Simulation summary

Crystal, Symmetry, System, Theory, Computed lowest direct band-gap energy E_dir [eV], expt.
K2TlVSe4 (potassium thallium vanadium selenide), I-42m, -, GGA-PBEsol, 1.184, -
ZrCuSiAs-type LaZnAsO, P4/nmm, -, DD-PBE0, 1.189, "optical gap = 1.5 eV (direct allowed; weak absorption tail below 3 eV, assigned with bulk data and calculations, optical absorption)"
BeIn2SiN4, I-42m, -, r²SCAN, 1.751, -
MgTlCl3 (magnesium thallium chloride), Pm-3m, -, vdW-DF-cx, 4.400, -
Cu2GaBTe4, I-4, "+1% uniaxial strain along [100], other dimensions held", B3PW91, 2.045, -
ordered RbAuSe0.5Te0.25S0.25, Imm2, -, HSE, 2.883, -
Rb2Na2ThO4 (rubidium sodium thorium oxide), C2/m, -, DFT-LDA, 1.914, -
Au3TaSe2Te2, Cmm2, -, MS2, 1.244, -